First-principles data

Q: What does r²SCAN give for Pca2₁ ZrO2 with Si on 3.12% and Ti on 3.12% of the cation sites (fully relaxed, one Zr30SiTiO64 special quasirandom structure (SQS), single-domain, x_1 along the long axis and x_3 along P, with P referenced to fluorite) (remark: not checked against measurements; the polar phase is strongly distorted)?
A: The stiffness matrix element C44 is 67 GPa, the stiffness matrix element C55 is 38 GPa and the stiffness matrix element C66 is 65 GPa.

Task: estimate the r²SCAN result for substitutional nitrogen (N_O) with additional hydrogen near the a-Al2O3/a-InGa3Zn2O8 heterointerface (2.5 Å from interface 1 on the amorphous InGa3Zn2O8 side) (remark: one site in one model; includes a wider rearrangement of the stack; not checked against measurements).
Answer: binding energy versus interstitial H 5.5 Å into amorphous InGa3Zn2O8, positive if bound, n-type limit with EF at the a-InGa3Zn2O8 CBM 0.63 eV

Task: estimate the rev-vdW-DF2 result for an ordered monolayer of the carboxylic acid C7HF5O2 (R-COOH → RCOO* + H*, R = pentafluorophenyl, H* on a surface anion) on clean monoclinic HfO2(001) (2-molecule cell, 3.79 molecules/nm²) (remark: this kind of calculation missed its lab check; such tilts were far too large; includes a rearrangement of the surface).
Answer: average cant angle of the tails, measured from the surface normal 29 °

Task: estimate the r²SCAN result for a free-standing 0.79 nm diameter [0001] nanowire of Ta2N (P-3m1) (18 atoms per repeat, as Ta12N6, 300 K, current along the wire) (remark: not checked against measurements; magnetic here, unlike the bulk, perhaps spuriously; very sensitive to the Fermi level).
Answer: conductance in the ballistic limit 0.619 G₀, Sharvin conductance per unit cross section GSh/A 0.0977 ×10¹⁵ S/m², specific ballistic conductance (G/A) divided by its bulk value 0.106, (σ/τ)/(σ/τ)_bulk at equal constant τ 0.0151 and majority-spin fraction of the ballistic conductance 52 %

Task: estimate the HSE06 on r²SCAN+rVV10 geometries result for single-layer AgLaP2S6 with the CuInP2S6 structure (undisplaced configuration, polar-phase lattice constants) (remark: not checked against measurements).
Answer: energy difference from the polar phase 155.84 meV per 10-atom cell

Q: What does HSE06 on r²SCAN geometries give for an O atom (bonded to 3 In and 1 Zn; 3.84 Å from the defect) at interstitial H (charge +1; as a hydroxyl; nearest metals Zn at 2.5 Å, In at 2.5 Å, In at 2.8 Å, In at 2.9 Å and Ga at 2.9 Å) in a-InGaZnO (In:Ga:Zn = 3:1:2) (remark: such values missed their lab check; a learned potential made the glass)?
A: The ¹⁷O quadrupole coupling C_Q (eQV_zz/h) is 4.93 MHz.

Q: What does r²SCAN on r²SCAN+rVV10 geometries give for a surface Cu atom (bonded to 9 Cu, and to B of the adsorbate; level with the adsorbate-free surface's top heavy atom; one of 2 alike) beside the adsorbed product of the step B2H6 → H* + B2H5* (B2H6 dissociates at its B-H bond) on clean Cu(111) (surface concentration Γ = 1.14 nm⁻²) (remark: the product may have lower forms)?
A: The ground-state QTAIM charge of Cu is 0.02 e and the Bader charge of Cu with the core hole (hole charge included) is 0.52 e.

Q: What does harmonic transition-state theory on rev-vdW-DF2 give for the reaction AlH3(N(CH3)3)* → AlH2(N(CH3)3)* + H* on Al/Sc-terminated Al3Sc(111) precovered with 2.5 (MeCp) per nm² (slab area 2.03 × 10⁻¹⁴ cm² per cell) (remark: this method missed its lab check on clean surfaces' barriers; the surface itself rearranges; may include a further rebuilding of the surface; may be too fast, as any rise to the separated fragments isn't counted)?
A: The base-10 logarithm of the reaction probability per incident gas molecule at 300 °C, if not blocked by the layer is -0.3.

Q: What does optB88-vdW//rev-vdW-DF2 give for H loss from cyclo[CH(SiH)CHCHCHCH]* to the surface, giving cyclo[CH(Si)CHCHCHCH]* + H*, on Si/Ti-terminated Ti5Si3(0001) (remark: not checked against measurements; the program warned about an electronic state)?
A: The reaction energy relative to isolated adsorbed species, without coadsorbate interactions is -0.84 eV.

Q: What does r²SCAN+rVV10 give for the reaction N-H* + In(NMe2)3 → N-In(NMe2)2* + HNMe2 (first ligand exchange) on β-Si3N4(0001) with NH2 at 6.0 × 10¹⁴ cm⁻² and NH at 6.0 × 10¹⁴ cm⁻² (simulation box cross-sectional area: 1.50 nm2)?
A: The vacuum-aligned highest occupied eigenvalue of the slab in the final state without any gas-phase product is -4.25 eV, the energy of the slab's lowest unoccupied state relative to the vacuum level after reaction and removal of any gas-phase product is -0.95 eV and the outward dipole moment change Δμ per cell after the reaction step, relative to the surface before it, excluding any gas-phase product is -0.35 e Å.

Q: What does transition-state theory with Eckart tunneling on PBE0-D3(BJ)//ωB97X-D3(BJ) give for the protonolysis channel of the gas-phase VCl4 + (CH3)2NNH2 reaction leading to V(CH3N(CH3)NH)Cl3 + HCl (remark: the same calculation in ωB97M-V missed its lab check on rates; overstated, as the saddle lies below the reactants)?
A: The common logarithm of the high-pressure limiting rate coefficient in cm³ molecule⁻¹ s⁻¹ at 100 °C is -11.6, the common logarithm of the high-pressure limiting rate coefficient in cm³ molecule⁻¹ s⁻¹ at 200 °C is -12.3, the common logarithm of the high-pressure limiting rate coefficient in cm³ molecule⁻¹ s⁻¹ at 300 °C is -12.7 and the common logarithm of the high-pressure limiting rate coefficient in cm³ molecule⁻¹ s⁻¹ at 400 °C is -13.0.

Q: What does ωB97M-V/SMD//B3LYP-D4 give for the second transition state in the aqueous cleavage of the Si-C bond of Si(OH)3-CH2F (a cluster model of a low-k film, as made or after a plasma) by HF (3 further explicit waters, etchant at 1 mol/L, associative path; at this point: Si-C breaks and H transfer)?
A: The Si-C Wiberg bond order (bond to the leaving group) is 0.29, the intrinsic atomic orbital partial charge on the central silicon atom is 1.91 e and the net atomic charge of the leaving C from IAO population analysis is -0.42 e.

Q: What does LAK on r²SCAN geometries give for an O atom (bonded to 4 In; 3.95 Å from the defect) at interstitial H (charge -1; as H on metal; nearest metals In at 1.8 Å, In at 1.9 Å, In at 3.0 Å, In at 3.1 Å and In at 3.1 Å) in amorphous oxide of In and Ga in the atomic ratio 3:1 (remark: such values missed their lab check; a learned potential made the glass; usually not the lowest form at this charge)?
A: The ¹⁷O quadrupole coupling C_Q (eQV_zz/h) is -1.26 MHz.

Task: estimate the LAK on r²SCAN geometries result for a Zn atom (bonded to 4 O; 3.83 Å from the defect) at an O vacancy holding two H (charge 0; as two H on metals; the missing O was bonded to 1 In and 3 Zn; nearest metals Zn at 1.8 Å, In at 1.8 Å, Zn at 2.2 Å, Zn at 2.7 Å and In at 3.2 Å) in amorphous oxide of In and Zn in the atomic ratio 1:2 (remark: such values missed their lab check; a learned potential made the glass).
Answer: ⁶⁷Zn quadrupolar coupling constant C_Q -15.2 MHz

Q: What does DD-r²SCAN give for the zinc-fluorine pair (ZnAl–FO) in alpha-aluminum(III) oxide (R-3c) (ground-state structure at each charge state q) (remark: not checked against measurements)?
A: The relaxation volume in charge state 0 is 5.7 Å3, the strain derivative of the formation energy in charge state 0 under tensile biaxial strain in the (001) plane is -170 meV/%, the strain sensitivity of the defect formation energy under [100] uniaxial tensile stress, signed minimum over orientations (q = 0) is -80 meV/% and the strain derivative of the defect formation energy for uniaxial stress along [100] (tensile strain positive), charge state 0, maximum over defect orientations is -46 meV/%.

Q: What does ωB97M-V//ωB97X-D3(BJ) give for the reactant complex of the gas-phase abstraction SiH(N(CH3)2)3 + Br → Si(N(CH3)2)3 + HBr (spin-1/2 state) (remark: not checked against measurements)?
A: The H − H(separated reactants) at 298 K is -49.9 kJ/mol.

Q: What does ωB97X-D3(BJ) give for gaseous ScCl3(py) (name: trichloro(pyridine)scandium)?
A: The distance from the scandium centre to a ligand chlorine atom is 2.307 Å, the d(Sc–N) is 2.225 Å, the Cl-Sc-Cl bond angle (min.) is 114 °, the widest Cl–Sc–Cl angle is 118 ° and the Cl–Sc–N angle is 100 °.

Q: What does HSE06 ΔSCF on r²SCAN+rVV10 geometries give for a C atom (in C3H9Sn; bonded to 3 H and Sn; one of 3 alike) of the adsorbed product of the step O-H* + SnMe4 → O-SnMe3* + CH4 on hydroxylated w-ZnO(0001) with a bridging OH coverage of 5.6 nm⁻² (surface concentration Γ = 0.92 nm⁻²) (remark: its lab check passed, but had no case like this; the slab has an unscreened polarization field; the slab's own field lowers the top's lines by roughly 0.2 eV against the substrate's; the product may have lower forms)?
A: The C 1s core ionization energy (relative to the vacuum level of the surface with no adsorbate, calibrated using one experimental peak) is 288.42 eV.

Task: estimate the transition-state theory on r²SCAN+rVV10 result for the reaction OH* + NH3 → NH2* + H2O (surface group's replacement) on hydroxylated rutile SnO2(110), with 4.7 terminal OH and 4.7 bridging OH per nm² (1.29 nm² cell) (remark: not checked against measurements; sensitive to the slab's thickness).
Answer: lg(r/s⁻¹) per free surface site, gas → TS, 1 Torr, 100 °C -21.0, lg(r/s⁻¹) per free surface site, gas → TS, 1 Torr, 200 °C -16.2, lg(r/s⁻¹) per free surface site, gas → TS, 1 Torr, 300 °C -13.0, lg(r/s⁻¹) per free surface site, gas → TS, 1 Torr, 400 °C -10.8, log10 k (s⁻¹) for barrier crossing from the adsorbed state, 100 °C -17.5 and log10 k (s⁻¹) for barrier crossing from the adsorbed state, 200 °C -11.2

Q: What does r²SCAN give for Pca2₁ Hf0.5Zr0.5O2 with Ga on 3.12% and P on 3.12% of the cation sites (zero stress, single Hf15Zr15GaPO64 SQS, homogeneous polarization switching via Pbcm, O ions crossing the cation planes) (remark: not checked against measurements)?
A: The energy barrier to polarisation reversal, ΔEb is 164.0 meV per formula unit, the ΔE(reversed − initial), same dopant site occupancy is 1.9 meV per formula unit and the spontaneous polarization Ps (half the switched charge along c) is 78.8 μC/cm2.

Task: estimate the LAK on r²SCAN geometries result for an O atom (bonded to 1 In, 1 Ga and 1 Zn; 3.22 Å from the defect) at an O vacancy (charge +2; the missing O was bonded to 2 In and 2 Ga; nearest metals In at 2.2 Å, Ga at 2.3 Å, Ga at 2.4 Å, In at 2.7 Å and Ga at 3.3 Å) in amorphous InGaZnO4 (remark: such values missed their lab check; a learned potential made the glass; the sign means little, as η is near 1).
Answer: ¹⁷O quadrupole coupling C_Q (eQV_zz/h) 3.71 MHz

Q: What does ωB97X-D3(BJ) give for the gas-phase oxidative addition IrH(CO)3 + HI → IrH2I(CO)3 (remark: the path may end in a higher isomer of the product)?
A: The Ir Hirshfeld charge (product) is 0.03 e.

Q: What does r²SCAN give for near-interface In_Si in an a-SiO2/a-InGaZnO4 stack (4-coordinated site (all O) in amorphous SiO2, 2.1 Å away from interface 2) (remark: one site in one model; includes a wider rearrangement of the stack; involves a charge at which the stack's own anions bond to each other; not converged with the cell's size; the same calculation in HSE06 missed its lab check)?
A: The E(+1/-1) − EV, with EV of amorphous InGaZnO4 is 0.23 eV.

Task: estimate the HSE06 result for a Ga vacancy near the Al2SiO5/GaN(0001) interface (0.8 Å into the GaN from interface 1 (Ga-face (0001) GaN against Al2SiO5), site bonded to 3 N + 1 O) (remark: one site in one model; the defect moves or rebonds away from this site; includes a wider rearrangement of the stack; not converged with the cell's size; this method missed its lab check).
Answer: trap energy ET − Ev in GaN band-edge reference, vertical transition +4 → +3 0.85 eV, lattice relaxation energy following the vertical +4 → +3 transition 0.77 eV, trap energy ET − Ev in GaN band-edge reference, vertical transition +3 → +4 -0.65 eV, lattice relaxation energy following the vertical +3 → +4 transition 0.73 eV and offset ΔQ of the potential energy minima in the configuration coordinate diagram, +4/+3 2.4 amu^½ Å